Computed values

single-layer GaSe/Ag(111) interface
functional: r2SCAN+rVV10 with HSE06 band edges
remark: this method failed a lab check: a barrier's change between two contacts, against spectra
Schottky barrier height for electrons: 0.596 eV
Schottky barrier height for holes: 2.39 eV

TiGe₂/CdSe(101̄0)
functional: r2SCAN with HSE06 band edges
remark: this method failed a lab check: a barrier's change between two contacts on one III–V crystal; this method failed a lab check: a barrier's change between two nitrides or other such compounds on Si or Ge
Schottky barrier height for electrons: -0.165 eV
Schottky barrier height for holes: 1.58 eV

Fm-3m TbAs(100) on F-43m ZnS(110)
functional: r2SCAN+rVV10 with HSE06 band edges
remark: this method failed a lab check: a barrier's change between two metals on one substrate; 4f levels left out
Schottky barrier height for electrons: 1.52 eV
Schottky barrier height for holes: 1.89 eV

film of hexagonal Hf₅Ge₃(101̄0) on rhombohedral MoS₂(0001)
functional: r2SCAN+rVV10 with HSE06 band edges
remark: this method failed a lab check: a barrier's change between two metals on one substrate
Schottky barrier height for electrons: 0.569 eV
Schottky barrier height for holes: 0.842 eV

single-layer MoS₂/ZrN(100) interface
functional: r2SCAN+rVV10 with HSE06 band edges
remark: this method failed a lab check: a barrier's change between two contacts, against spectra
Schottky barrier height for electrons: 0.224 eV
Schottky barrier height for holes: 1.85 eV

Sn/SiGe(100)
functional: r2SCAN with HSE06 band edges
Schottky barrier height for electrons: 0.798 eV
Schottky barrier height for holes: 0.236 eV

BaGe6 on Si(110)
functional: r2SCAN with HSE06 band edges
Schottky barrier height for electrons: 0.705 eV
Schottky barrier height for holes: 0.414 eV

film of fcc Al(111) on cubic BeS(100), fit 2
functional: r2SCAN+rVV10 with HSE06 band edges
remark: this method failed a lab check: a barrier's change between two metals on one substrate
Schottky barrier height for electrons: 1.97 eV
Schottky barrier height for holes: 2.11 eV